Computed values

[r²SCAN] tetragonal VCo2Ir (P4/mmm): ε′(633 nm) = 0.85, ε2 at 633 nm = 50